DFT (PBEsol) run on Nb2RuTe4, (110) film, about 11 Å thick (on the ordered crystal's own axes), with S for the outermost Te finished: workfunction = 4.7 eV
DFT (PBEsol) run on orthorhombic ScCuB (100) in Cmcm, 5.1 Å thick finished: workfunction = 4.1 eV
DFT (LDA) run on MgZr3Co2 in P4/mmm, (110) surface, 8.6 Å film finished: workfunction = 3.4 eV
optPBE-vdW run on WMo8 in I4/mmm, (100) surface, 9.4 Å film finished: workfunction = 4.1 eV